DFT results

bulk CdTe (F-43m) in which 1.56% of the tellurium sites are occupied by nitrogen (impurity density 2.3×10²⁰ cm⁻³), periodic array of neutral dopants, at the undoped r2SCAN+rVV10 lattice, no spin-orbit coupling by TASK on r2SCAN geometries (remark: not checked against measurements) → number of free holes per dopant atom 1
P-3m1 HfS2 doped with 1.7×10^21 cm^-3 N on S sites (5.56% substitution), bulk layered crystal, periodic array of neutral dopants, at the undoped r2SCAN+rVV10 lattice, no spin-orbit coupling by r2SCAN on r2SCAN+rVV10 geometries (remark: not checked against measurements) → number of free holes per dopant atom 1
2H-WSe2:Hf (P63/mmc, [Hf] = 6.7×10²⁰ cm⁻³, 4.17% of W sites), bulk layered crystal, periodic array of neutral dopants, at the undoped r2SCAN+rVV10 lattice, no spin-orbit coupling by r2SCAN on r2SCAN+rVV10 geometries (remark: not checked against measurements; one dopant per cell can't show mixed charge states) → number of free holes per dopant atom 2
Si3Ge (space group P-4m2) in which Ga replaces 0.694% of the Si atoms (2.5×10²⁰ cm⁻³), ordered alloy, periodic array of neutral dopants, site beside 2 Si and 2 Ge, at the undoped r2SCAN lattice, site symmetry mm2, no spin-orbit coupling by TASK on r2SCAN geometries (remark: not checked against measurements; another form is close in energy, and other methods may prefer it) → number of free holes per dopant atom 1